First-principles data

formula  space group  method  theoretical bandgap [eV]
rocksalt cobalt(II) oxide  -  r²SCAN  0.86
ScB3O6  C2  HSE  6.20